Simulation summary

Formula	Space group	System	Functional	Remark	Result
rhombohedral GeScGaTe4	R3m, #160	-	LDA	-	density of states within about 0.2 eV of the Fermi energy 0.398 states/eV per atom
hexagonal Ni2Ge	P63/mmc, #194	at 6 GPa	PBE	-	density of states within about 0.2 eV of the Fermi energy 0.575 states/eV per atom
GeBi2Te4	R-3m	-	RPBE	doubtful	density of states within about 0.2 eV of the Fermi energy 0.272 states/eV per atom
HfW2MoN4	P-3m1	+1.2% biaxial strain in the (11-20) plane	PBEsol	-	density of states within about 0.2 eV of the Fermi energy 0.357 states/eV per atom; strain energy E_s 6.620 meV per atom; average in-plane normal stress (+ tensile, − compressive) 8.682 GPa
TaN	P-62m	-3% biaxial strain in the (0001) plane, other dimensions held	revTPSS	-	density of states within about 0.2 eV of the Fermi energy 0.087 states/eV per atom; strain energy E_s 52.56 meV per atom; average in-plane normal stress (+ tensile, − compressive) -26.15 GPa
rhombohedral V3MoO6	R3, #146	+2.4% uniaxial strain along [0001]	AM05	doubtful	density of states within about 0.2 eV of the Fermi energy 0.314 states/eV per atom; spin polarisation near the Fermi level 37.63 %
Heusler LuCu2In	Fm-3m	-	PBEsol	-	density of states within about 0.2 eV of the Fermi energy 0.331 states/eV per atom; mean carrier speed at the Fermi energy 7.043 10⁵ m/s
orthorhombic PtCo3Si4	Amm2, #38	-	PBE	-	density of states within about 0.2 eV of the Fermi energy 0.475 states/eV per atom; spin polarisation near the Fermi level -39.48 %; highest spin moment of any atom 0.593 μ_B